Calculated properties

compound	symmetry	case	theory	remark	result
Cu2Pd6B	Fm-3m, no. 225	substitutional Ni on the Pd site (Ni_Pd), 1 in 24	HISS	doubtful	density of states within about 0.4 eV of the Fermi energy 0.250 states/eV per atom
Tl2SeCl2Br4	I4/m	-	DFT-LDA	-	calculated bandgap energy 1.46 eV
Co5Ge3	P63/mcm	(10-11) surface, 3.7 Å film	DFT-LDA	-	calculated bandgap energy 0.00 eV
ordered Ba0.25Sr0.75S(110)	P4/mmm, no. 123	9.1 Å film	HISS	doubtful: it includes the strain energy of another functional's geometry	γ_surf 0.39 J m⁻²